Calculated properties

Formula & Symmetry & Method & Result \\
\hline
Se & Pm-3m, cubic & PBE & net magnetization 0.00 μ_B/atom \\
ErPt₃Si & P4mm, tetragonal & PBE & bulk elastic modulus 125 GPa \\